Calculated properties

Al4Hf2ZrC6 [R-3m] by r2SCAN -> unit cell dimension a 3.321 Å, lattice constant c 48.99 Å
RbMgBi [P4/nmm] by HSE06 -> unit cell dimension a 4.977 Å, lattice constant c 8.738 Å, theoretical density 4.891 g/cm3, mean nearest-neighbour distance 3.260 Å, shortest interatomic distance d_min 3.005 Å